Computed values

With r²SCAN, we obtain for P6 Pr1 Si2 (Cmc2_1, no. 36) an electron density of states mass of 1.2 m_e, an effective density of conduction states at 300 K of 3.3e+19 per cm³, a distance to the next conduction band of 0.02 eV, a hole mass of 1.8 m_e, a hole density of states mass of 2.5 m_e and an effective density of valence states at 300 K of 1e+20 per cm³. Calculations on F6 Ir1 Y1 (R-3, no. 148) with r2SCAN shifted to the HSE06 gap yield a refractive index at 589 nm (across c) of 1.57 and a refractive index at 589 nm (along c) of 1.59. Calculations on NaSbTeSe (R3m) with r2SCAN with spin–orbit coupling yield a valence spin splitting of 83 meV, a conduction spin splitting of 18 meV and a conduction spin splitting coefficient α of 0.75 eV Å. Calculations on B1 Ni3 Y1 (Imma, no. 74) with r²SCAN yield a nearest neighbours (Ni–B) of 1.99 Å and a nearest neighbours (Y–B) of 2.88 Å.